First-principles data

Compound	Space group	Case	Functional	Remark	Result
NiSi2	Fm-3m	molybdenum at the silicon position (MoSi)	RPBE on r2SCAN geometries	not checked against measurements	dissolution energy of Mo with elemental bulk Mo and Si as reference states 1.16 eV
amorphous In-Ga-Zn oxide (In:Ga:Zn = 1:1:2)	-	O atom (bonded to 2 In and 1 Zn; 3.62 Å from the defect) at an O vacancy (charge +2; the missing O was bonded to 2 In and 2 Zn; nearest metals Zn at 2.3 Å, In at 2.3 Å, In at 2.3 Å, Zn at 2.8 Å and Zn at 3.2 Å)	r²SCAN	such values missed their lab check; a learned potential made the glass	NQCC C_Q for ¹⁷O 4.04 MHz; EFG asymmetry parameter η 0.75